Computed values

A-type La$_2$O$_3$, Y-Sr pair (Y$_\text{La}$–Sr$_\text{La}$), charge 0, spin 1/2, about C1 symmetry, nucleus: Sr with 7 O at 2.42 to 2.88 Å, part of the defect, 2.72 Å from the atom with the most spin | r2SCAN on HSE06 geometries (remark: a lower, rearranged state exists) | quadrupole coupling eQVzz/h of ⁸⁷Sr 54.1 MHz | net spin on the atom (in its Voronoi cell) -0.006 electrons
antiferrodistortive SrTiO$_3$, vacancy-Al pair (V$_\text{O}$–Al$_\text{Ti}$), charge +2, spin 1/2, on the O site with 4 Sr and 2 Ti at a mean 2.49 Å, about C1 symmetry, nucleus: Sr with 11 O at 2.64 to 2.80 Å, 2.67 Å from the atom with the most spin | r2SCAN on HSE06 geometries (remark: some of the distortion may be the host's own) | quadrupole coupling eQVzz/h of ⁸⁷Sr -24.3 MHz | net spin on the atom (in its Voronoi cell) -0.004 electrons
baddeleyite-type HfO$_2$, W-Sr pair (W$_\text{Hf}$–Sr$_\text{Hf}$), charge -1, spin 1/2, about C1 symmetry, nucleus: Sr with 7 O at 2.28 to 2.46 Å, part of the defect, 3.32 Å from the atom with the most spin | DD-PBE0 on HSE06 geometries | quadrupole coupling eQVzz/h of ⁸⁷Sr 45.0 MHz | net spin on the atom (in its Voronoi cell) 0.000 electrons